Simulation summary

Q: What does PBEsol give for the (001) surface of Ruddlesden-Popper Ba2ZrO4 in I4/mmm (20.2 Å film)?
A: The CBM depth below vacuum is 0.9 eV.